compound & space group & system & method & energy difference ΔE with respect to the unstrained lattice [meV per atom] & τ$_{shear}$ [GPa] \\
\hline
Ba2SrCaO4 & P2/m & +3.6% shear strain between [100] and [010] & MS1 & 3.295 & 1.580 \\